First-principles data

formula  case  theory  remark  ΔE$_{elec}$ of reaction [eV]  ΔG$_{rxn}$ (200 °C, each gas at 1 bar) [eV]  ΔG$_{rxn}$ (300 °C, each gas at 1 bar) [eV]  ΔG$_{rxn}$ (400 °C, each gas at 1 bar) [eV]
reaction Ru(tmm)(CO)3(g) + 11 O3(g) → Ru(s) + 7 CO2(g) + 3 H2(g) + 11 O2(g)  tmm: trimethylenemethane  rev-vdW-DF2  this method missed its lab check, putting depositions too far uphill  -37.51  -43.43  -44.61  -45.76